Computed values

Formula  System  Theory  Remark  Result
surface reaction CHCHCHCH(ads) + O(ads) → CHCHCHC(ads) + OH(ads) on Mo(110)  -  harmonic transition-state theory on optB88-vdW//rev-vdW-DF2  the same calculation in rev-vdW-DF2 missed its lab check on barriers  lg(kf/s⁻¹) at 200 °C, site-normalised, unit coverages 0.1; lg(kf/s⁻¹) at 300 °C, site-normalised, unit coverages 2.3; lg(kf/s⁻¹) at 400 °C, site-normalised, unit coverages 3.9; log₁₀(k_−1/s⁻¹), reverse step, per site with θ = 1 for each reacting adsorbate, T = 300 °C 9.0
reaction Me-amd* + HI* → HMe-amd* + I* on Ir(111)  HMe-amd: N,N'-dimethylacetamidine, Me-amd: N,N'-dimethylacetamidinate  harmonic transition-state theory on optB88-vdW//rev-vdW-DF2  the same calculation in rev-vdW-DF2 missed its lab check on barriers  lg(kf/s⁻¹) at 200 °C, site-normalised, unit coverages 9.4; lg(kf/s⁻¹) at 300 °C, site-normalised, unit coverages 9.8; lg(kf/s⁻¹) at 400 °C, site-normalised, unit coverages 10.0; log₁₀(k_−1/s⁻¹), reverse step, per site with θ = 1 for each reacting adsorbate, T = 300 °C 0.3
the reaction CHCCHCHCHCHO* → CHCCHCCHCHO* + H* on Ru(0001)  -  harmonic transition-state theory on rev-vdW-DF2  this method missed its lab check on barriers  log10 of the forward rate coefficient in s⁻¹ at 200 °C 10.4; log10 of the forward rate coefficient in s⁻¹ at 300 °C 10.9; log10 of the forward rate coefficient in s⁻¹ at 400 °C 11.3; log₁₀(k_−1/s⁻¹), reverse step, per site with θ = 1 for each reacting adsorbate, T = 300 °C 6.9
surface reaction COOH_ads → CO_ads + OH_ads at the Al/Co-terminated (110) surface of CoAl  -  harmonic transition-state theory on r2SCAN+rVV10//rev-vdW-DF2  the same calculation in rev-vdW-DF2 missed its lab check on barriers; the slab's lower magnetic state isn't used  log10 of the forward rate coefficient in s⁻¹ at 200 °C 7.2; log10 of the forward rate coefficient in s⁻¹ at 300 °C 8.3; log10 of the forward rate coefficient in s⁻¹ at 400 °C 9.0; log₁₀(k_−1/s⁻¹), reverse step, per site with θ = 1 for each reacting adsorbate, T = 300 °C -5.1
transfer of CH3NC(CH3)NCH2 from adsorbed Ni(CH3NC(CH3)NCH2)(Me-amd) onto the Ni/Si-terminated NiSi(111) surface to leave adsorbed Ni(Me-amd)  Me-amd: N,N'-dimethylacetamidinate  harmonic transition-state theory on rev-vdW-DF2  this method missed its lab check on barriers; the barrier may be far too high, as the path may not begin at the reactant's lowest pose  log10 of the forward rate coefficient in s⁻¹ at 200 °C 3.0; log10 of the forward rate coefficient in s⁻¹ at 300 °C 4.9; log10 of the forward rate coefficient in s⁻¹ at 400 °C 6.3; log₁₀(k_−1/s⁻¹), reverse step, per site with θ = 1 for each reacting adsorbate, T = 300 °C 2.1
Mo(NH3)Cl4* → Mo(NH2)Cl4* + H* on the Mo/N-terminated β-Mo2N(001) surface  -  harmonic transition-state theory on rev-vdW-DF2  this method missed its lab check on barriers  log10 of the forward rate coefficient in s⁻¹ at 200 °C 0.4; log10 of the forward rate coefficient in s⁻¹ at 300 °C 2.4; log10 of the forward rate coefficient in s⁻¹ at 400 °C 3.9; log₁₀(k_−1/s⁻¹), reverse step, per site with θ = 1 for each reacting adsorbate, T = 300 °C 0.1
elementary step C2H2* → 2CH* on the Rh(211) surface  -  harmonic transition-state theory on r2SCAN+rVV10//rev-vdW-DF2  the same calculation in rev-vdW-DF2 missed its lab check on barriers; a much lower path may exist; the slab's lower magnetic state isn't used  log10 of the forward rate coefficient in s⁻¹ at 200 °C 0.1; log10 of the forward rate coefficient in s⁻¹ at 300 °C 2.4; log10 of the forward rate coefficient in s⁻¹ at 400 °C 4.0; log₁₀(k_−1/s⁻¹), reverse step, per site with θ = 1 for each reacting adsorbate, T = 300 °C -2.3; base-10 logarithm of the reactive sticking coefficient at 300 °C 0.0
the reaction CH3N(CH2)CH3* → CH3N(CH)CH3* + H* on Ni-terminated δ-Ni2Si(100) (axes b < a < c)  -  harmonic transition-state theory on rev-vdW-DF2  this method missed its lab check on barriers  log10 of the forward rate coefficient in s⁻¹ at 200 °C 5.3; log10 of the forward rate coefficient in s⁻¹ at 300 °C 6.6; log10 of the forward rate coefficient in s⁻¹ at 400 °C 7.5; log₁₀(k_−1/s⁻¹), reverse step, per site with θ = 1 for each reacting adsorbate, T = 300 °C 8.3
dissociation of adsorbed Ti(NH3)I3 into adsorbed Ti(NH2)I3 and H on the N/Ti-terminated TiN(100) surface  -  harmonic transition-state theory on RPBE//rev-vdW-DF2  -  log10 of the forward rate coefficient in s⁻¹ at 200 °C 7.3; log10 of the forward rate coefficient in s⁻¹ at 300 °C 8.1; log10 of the forward rate coefficient in s⁻¹ at 400 °C 8.7; log₁₀(k_−1/s⁻¹), reverse step, per site with θ = 1 for each reacting adsorbate, T = 300 °C 3.3
reaction Al(Me-amd)(CH3)2* → Al(Me-amd)(CH3)* + CH3* on Al-terminated RuAl(100)  Me-amd: N,N'-dimethylacetamidinate  harmonic transition-state theory on rev-vdW-DF2  this method missed its lab check on barriers  log10 of the forward rate coefficient in s⁻¹ at 200 °C 5.8; log10 of the forward rate coefficient in s⁻¹ at 300 °C 7.6; log10 of the forward rate coefficient in s⁻¹ at 400 °C 8.9; log₁₀(k_−1/s⁻¹), reverse step, per site with θ = 1 for each reacting adsorbate, T = 300 °C 7.0; base-10 logarithm of the reactive sticking coefficient at 300 °C 0.0
splitting of adsorbed Ta(NH)Br2 into adsorbed Ta(NH)Br and one bromine adatom on the nitrogen-terminated (10-11) plane of epsilon-phase TaN  -  harmonic transition-state theory on RPBE//rev-vdW-DF2  the saddle is mainly another motion than the bond's breaking  log10 of the forward rate coefficient in s⁻¹ at 200 °C 5.7; log10 of the forward rate coefficient in s⁻¹ at 300 °C 6.9; log10 of the forward rate coefficient in s⁻¹ at 400 °C 7.7; log₁₀(k_−1/s⁻¹), reverse step, per site with θ = 1 for each reacting adsorbate, T = 300 °C 4.4
reaction Ir(acac)2* + H* → Ir(acac)* + Hacac* on Si-terminated IrSi(011) (axes b < a < c)  Hacac: acetylacetone (enol), acac: acetylacetonate  harmonic transition-state theory on optB88-vdW//rev-vdW-DF2  the same calculation in rev-vdW-DF2 missed its lab check on barriers; a much lower path may exist; only an estimate, as no saddle converged  lg(kf/s⁻¹) at 200 °C, site-normalised, unit coverages -7.2; lg(kf/s⁻¹) at 300 °C, site-normalised, unit coverages -3.9; lg(kf/s⁻¹) at 400 °C, site-normalised, unit coverages -1.5; log₁₀(k_−1/s⁻¹), reverse step, per site with θ = 1 for each reacting adsorbate, T = 300 °C -0.8
reaction SiCl* → Cl* + Si* on Si-terminated Mo5Si3(110)  -  harmonic transition-state theory on RPBE//rev-vdW-DF2  the saddle is mainly another motion than the bond's breaking  log10 of the forward rate coefficient in s⁻¹ at 200 °C 2.9; log10 of the forward rate coefficient in s⁻¹ at 300 °C 4.6; log10 of the forward rate coefficient in s⁻¹ at 400 °C 5.8; log₁₀(k_−1/s⁻¹), reverse step, per site with θ = 1 for each reacting adsorbate, T = 300 °C 5.1
the reaction CH2C(O)CHCCH* → CH2CCHCCH* + O* on Al/Ir-terminated IrAl(110)  -  harmonic transition-state theory on r2SCAN+rVV10//rev-vdW-DF2  the same calculation in rev-vdW-DF2 missed its lab check on barriers  log10 of the forward rate coefficient in s⁻¹ at 200 °C -2.0; log10 of the forward rate coefficient in s⁻¹ at 300 °C 0.7; log10 of the forward rate coefficient in s⁻¹ at 400 °C 2.6; log₁₀(k_−1/s⁻¹), reverse step, per site with θ = 1 for each reacting adsorbate, T = 300 °C 3.2
reaction Al(Me-amd)(CH3)2* → Al(CH3)2* + Me-amd* on Cu(111)  Me-amd: N,N'-dimethylacetamidinate  harmonic transition-state theory on r2SCAN+rVV10//rev-vdW-DF2  the same calculation in rev-vdW-DF2 missed its lab check on barriers  log10 of the forward rate coefficient in s⁻¹ at 200 °C 8.2; log10 of the forward rate coefficient in s⁻¹ at 300 °C 9.3; log10 of the forward rate coefficient in s⁻¹ at 400 °C 10.0; log₁₀(k_−1/s⁻¹), reverse step, per site with θ = 1 for each reacting adsorbate, T = 300 °C 11.5; base-10 logarithm of the reactive sticking coefficient at 300 °C -0.1
the reaction RhCl(PF3)* → Rh(PF3)* + Cl* on Al/Rh-terminated RhAl(110)  -  harmonic transition-state theory on rev-vdW-DF2  this method missed its lab check on barriers; the saddle has no imaginary mode on a rigid slab  log10 of the forward rate coefficient in s⁻¹ at 200 °C 8.8; log10 of the forward rate coefficient in s⁻¹ at 300 °C 9.5; log10 of the forward rate coefficient in s⁻¹ at 400 °C 9.9; log₁₀(k_−1/s⁻¹), reverse step, per site with θ = 1 for each reacting adsorbate, T = 300 °C 10.7